First-principles data

With DFT-r2SCAN, we obtain for orthorhombic SrSi (space group #63) an Im ε_inter at ħω = 3 eV of 14 and an Im ε_inter at ħω = 5 eV of 6.9.

Calculations on monoclinic Rh4Sn3Si (space group #6) with DFT-r2SCAN yield an Im ε_inter at ħω = 3 eV of 11 and an Im ε_inter at ħω = 5 eV of 10.

Calculations on orthorhombic LaAuZn (space group #62) with DFT-r2SCAN yield an Im ε_inter at ħω = 3 eV of 7.9 and an Im ε_inter at ħω = 5 eV of 7.1.

Calculations on tetragonal Sr2YPd3Sb4 (space group #115) with r²SCAN+rVV10 yield an Im ε_inter at ħω = 0.5 eV of 20, an Im ε_inter at ħω = 0.75 eV of 11, an Im ε_inter at ħω = 1 eV of 12, an Im ε_inter at ħω = 1.25 eV of 11, an Im ε_inter at ħω = 1.5 eV of 9.1 and an Im ε_inter at ħω = 2 eV of 8.6.